First-principles data

Within PBEsol, LaScPd2InGa (P2/m) (1 + 1 superlattice) is found to have a near-Fermi-level density of states (DOS, window half-width ≈ 0.4 eV) of 0.685 states/eV per atom.
CHfNbSe (No. 187) was studied in LDA, where its near-Fermi-level density of states (DOS, window half-width ≈ 0.4 eV) equals 0.364 states/eV per atom.
Within r2SCAN, Al3CuTi2 (No. 187) is found to have a near-Fermi-level density of states (DOS, window half-width ≈ 0.4 eV) of 0.422 states/eV per atom.
L12 Pd3Ti was studied in AM05 (remark: doubtful: the average over energy may be far from the value at the Fermi level itself, and can even change the other way), where its near-Fermi-level density of states (DOS, window half-width ≈ 0.4 eV) equals 0.949 states/eV per atom.